Calculated properties

With r2SCAN+rVV10, we obtain for the band of the O-H stretch of OH bonded to Hf (the 3rd highest in wavenumber of 3 such; one mode per cell) at the reacting site before the step Hf-O-H* + TiCl4 → Hf-O-TiCl3* + HCl (earlier: HfCl4 binds at O-H and loses Cl as HCl, then H2O replaces the grafted group's Cl with OH, releasing HCl (three times)) on α-cristobalite SiO2(101) slab bearing 4.9 single silanols (≡Si-OH) per square nanometer of surface (1.6 nm² surface cell) (remark: not checked against measurements) an infrared intensity per cell for polarization perpendicular to the surface of 20 km/mol.